Calculated properties

According to SevenNet-0 (machine-learned potential), LaBiIn<sub>2</sub>O<sub>6</sub> (lanthanum bismuth indium oxide) [Pmn2<sub>1</sub>] has a volume per atom of 14 Å^3/atom. At the mBEEF level, the (0001) surface of Ag<sub>4</sub>In intermetallic [R-3m] (slab thickness = 11.7 Å) shows a work function φ of 4.4 eV. According to HSE06, MgS (magnesium sulfide) [P4<sub>2</sub>/mnm] has a computed largest spacing between adjacent energy levels near the Fermi level of 4.516 eV and a computed E<sub>LUMO</sub> − E<sub>HOMO</sub> of 4.516 eV. According to PET-MAD-S 1.6+D3(BJ) (machine-learned potential), In3GaSe2S2 [Cm] has a Voigt–Reuss–Hill shear modulus of 14.93 GPa, an E<sub>Hill</sub> of 37.79 GPa and a Poisson's ratio (Voigt–Reuss–Hill average) of 0.266. At the BEEF-vdW level, Br substituting for S in NiRh2S4 [I41/amd] (1 in 16) (remark: doubtful: it includes the strain energy of another functional's geometry) shows a substitution energy of 0.5 eV. According to LDA, a Hg<sub>Sb</sub> center (3-fold site) in stibnite Sb<sub>2</sub>S<sub>3</sub> (1-in-16 replacement) (remark: doubtful: it includes the strain energy of another functional's geometry) has a substitution energy of 1.2 eV. At the PBEsol level, the (001) surface of Ti<sub>2</sub>NbSn intermetallic [Cmcm] (slab thickness = 9.4 Å) shows a work function φ of 4.4 eV. At the HISS level, SrCaAg<sub>2</sub>As<sub>2</sub> (strontium calcium silver arsenide) [P-3m1] shows a computed band gap E<sub>g</sub> of 0.7 eV.